Within DFT (r2SCAN), orthorhombic ordered Ba0.25Sr0.75O (space group Cmmm, No. 65) is found to have a direction-averaged coefficient of linear thermal expansion (CLTE) at room temperature of 13.5 ppm/°C, a mean coefficient of linear thermal expansion from 300 to 1000 K of 14.3 ppm/°C, an α_L (full QHA, 300 K) of 14.4 ppm/°C, a mean Gruneisen coefficient γ(300 K) of 1.68, an isochoric temperature derivative of pressure at room temperature of 3.5 MPa/K and a relative volume increase due to zero-point motion of 0.61 % of volume.
Within r2SCAN+U, orthorhombic BaMnO2Br (space group Cmcm, No. 63) (remark: without LO-TO splitting) is found to have a maximum zone-center phonon frequency (no LO-TO splitting) of 637 1/cm.